DFT results

According to HSE06, the (11$\bar{2}$0) facet of Cr$_4$GeC$_2$As in P$\bar{6}$m2 (slab thickness = 7.3 Å) has a calculated E$_g$ of 0.00 eV.

At the SevenNet-0 (machine-learned potential) level, RuRh$_4$ in C2/m shows a Voigt–Reuss–Hill shear modulus of 55.42 GPa, a polycrystalline Young's modulus (Hill) of 154.6 GPa, an elastic stiffness coefficient c$_{11}$ of 338.3 GPa, an elastic stiffness coefficient c$_{12}$ of 209.1 GPa, an elastic stiffness coefficient c$_{13}$ of 193.1 GPa and an elastic stiffness coefficient c$_{33}$ of 337.8 GPa.

According to vdW-DF-C09, CdIrSn2 in Cmcm has a density of states within about 0.4 eV of the Fermi energy of 0.344 states/eV per atom.

According to r²SCAN, the (010) facet of VNbO$_4$ in C2/c (slab thickness = 10.0 Å) (remark: doubtful: the cell isn't fully relaxed) has a valence band maximum below the vacuum level of 5.47 eV.

According to HSE06, the (110) facet of Zr$_5$RuCo$_4$ in P4/mmm (slab thickness = 4.5 Å) (remark: doubtful: it includes the strain energy of another functional's geometry) has an E$_{surf}$ of 2.13 J m-2.

At the N12 level, a neutral Se-on-Pt antisite defect (site 3 of 3) in VPt$_3$SSe$_7$ in Pm (periodic cell with 24 atoms) shows a density of states within about 0.4 eV of the Fermi energy of 0.390 states/eV per atom, an electron spin polarization in an energy window around E$_F$ of 38.01 %, a total spin magnetic moment of the cell of 2.796 μ_B and a largest on-site spin moment of 1.394 μ_B.

At the HSE06 level, a neutral Pt vacancy (site 4 of 4) in Pt4SSe4Te3 in Pm (24-atom cell, from the pure elements) (remark: doubtful: it includes the strain energy of another functional's geometry) shows a ΔE$_f$ of 3.19 eV.

According to PBEsol, the (001) surface of V4SiSe8 in F-43m (5.0 Å film) has an E$_{surf}$ of 0.35 J m-2.

At the PBEsol level, a neutral Y-on-Pd antisite defect (site 2 of 5) in Y$_3$VPd$_{12}$ in P4/mmm (32-atom supercell, elemental reference states) shows a ΔE$_f$ of 0.31 eV.

According to PBEsol, B on the C site (next to 3 Si and 1 Ti) in NbTi$_2$Si$_2$C$_5$ in P3m1 (1/15 substitution) has a ΔE$_{sub}$ of 0.66 eV.

According to mTASK, HfTi$_3$Bi$_2$P$_2$ in P3m1 has a density of states within about 0.2 eV of the Fermi energy of 0.295 states/eV per atom.

At the PBEsol level, Cs$_3$RbBr$_4$F$_4$ in Amm2 shows a mean atomic volume of 29.1 Å³/atom.

According to PBEsol, Ba$_3$LaTi$_4$O$_{12}$ in P4/mmm has a density of states within about 0.4 eV of the Fermi energy of 0.187 states/eV per atom.

According to BLYP, the (001) facet of MgLa$_3$Al in Cmcm (slab thickness = 8.2 Å) has a calculated E$_g$ of 0.00 eV.

At the r²SCAN level, I on the Cl site (1-fold site) in K$_2$NbCl$_6$ in P4/mnc (1/24 substitution) shows a density of states within about 0.4 eV of the Fermi energy of 0.807 states/eV per atom.

According to r²SCAN, Sr$_2$CaPbSe$_4$ in P2/m has a mean atomic volume of 29.5 Å³/atom.

According to optB88-vdW, the (100) surface of Hf2Nb3C2N3 in C2/m (18.4 Å film) has a vacuum work function of 4.81 eV.

At the r²SCAN level, Pb on the Ga site in CoGaSn in F$\bar{4}$3m (1/8 substitution) shows a unit cell dimension a of 5.931 Å, an average bond length at the dopant site (4 nearest neighbors) of 2.625 Å and a change in average atomic volume of 2.768 %.

At the r²SCAN+D3(BJ)-ATM level, the (11$\bar{2}$0) facet of NaLi$_4$NBr$_2$ in R$\bar{3}$m (slab thickness = 9.5 Å) shows a calculated E$_g$^dir of 1.688 eV.

According to r²SCAN, the (100) surface of Pt2GeSn in Pmmn (11.9 Å film) (remark: doubtful) has a density of states within about 0.2 eV of the Fermi energy of 0.335 states/eV per atom.

According to PBEsol+SOC, the (10-10) surface of FeAl6Si2 in P-62m (5.8 Å film) has a density of states within about 0.2 eV of the Fermi energy of 0.497 states/eV per atom, a largest on-site spin moment of 0.510 μ_B and a max. abs. orbital moment on a single atom of 0.017 μ_B.

At the MVS level, Au on the Si site in Mg$_2$SiO$_4$ in Cmc2$_1$ (1/10 substitution) shows a total spin magnetic moment of the cell of 1.021 μ_B and a largest on-site spin moment of 0.485 μ_B.

At the r²SCAN level, Ag on the Cu site in LaCu$_2$Sb$_2$Se$_2$O$_4$ in Fmmm (1/6 substitution) (remark: doubtful: the average over energy may be far from the value at the Fermi level itself, and can even change the other way) shows a density of states within about 0.4 eV of the Fermi energy of 0.259 states/eV per atom.

According to vdW-DF3-opt1, Au2LiPO4 in I-4 has a density of states within about 0.4 eV of the Fermi energy of 0.450 states/eV per atom.